Calculated properties

At the LAK on r2SCAN geometries level, an O atom (neighbours Ga at 1.84 Å (which has 4 O), Zn at 2.03 Å (4 O), Ga at 2.11 Å (6 O), Zn at 2.26 Å (5 O); 2.31 Å from the defect) at interstitial H (charge 0; as H on metal; nearest metals Zn at 1.8 Å, Ga at 2.5 Å, Ga at 2.6 Å, Ga at 2.8 Å and Zn at 2.9 Å) in InGaZnO$_{4}$ in the amorphous phase (remark: a learned potential made the glass; the structure isn't a minimum in HSE06; this form is never the stable one in HSE06) shows a one-third of the trace of the ¹⁷O hyperfine tensor of -39.2 MHz, a ¹⁷O hyperfine tensor eigenvalue closest to zero of -16.8 MHz, an intermediate-magnitude principal value of the ¹⁷O hyperfine tensor of -17.0 MHz and a ¹⁷O hyperfine principal value (largest in magnitude) of -83.9 MHz.
At the ωB97M-V/C-PCM//B3LYP-D4 level, the oxidative attack of H$_{2}$O$_{2}$ on the Si–Ge bond of the SiH(GeH$_{3}$)$_{2}$–GeH$_{3}$ cluster model of SiGe in water (concerted oxidation with 3 additional explicit waters, etchant concentration 1 mol L⁻¹) (remark: this method missed its lab check; the change with temperature is unreliable; ωB97M-V's barriers for Ge and SiGe are far above those from measured etch rates) shows a log10 of the per-bond transition state theory rate in s⁻¹ at 80 °C in 1 M etchant of -11.5.
At the transition-state theory with Eckart tunneling on ωB97M-V//ωB97X-D3(BJ) level, the insertion RhCl(CO)$_{2}$(g) + SiF$_{2}$(g) → Rh(SiClF$_{2}$)(CO)$_{2}$(g) (remark: this method missed its lab check on rates; in ωB97M-V at 300 °C it's limited by collisions, so only an upper bound; overstated, as the saddle lies below the reactants; may be far slower at low pressure) shows a log10 per-collision reaction probability (HPL, 100 °C) of 0.0, a log10 per-collision reaction probability (HPL, 200 °C) of 0.0, a log10 per-collision reaction probability (HPL, 300 °C) of 0.0 and a log10 per-collision reaction probability (HPL, 400 °C) of 0.0.
At the HSE06 on r2SCAN geometries level, the recoil ejection of SiCl from the surface of Cl/Si(111) with one Cl atop every surface Si atom (kick 50° from the outward normal at a random open azimuth to the group SiCl as a whole, which has 3 Si-Si bonds to the surface and whose Si lies 2.06 Å below the highest atom, 1.15 nm² cell at 0 K) (remark: the same calculation in r2SCAN missed its lab check on differences between elements' cohesive energies) shows a frozen-geometry removal energy E$_{rem}$ of neutral SiCl of 6.22 eV.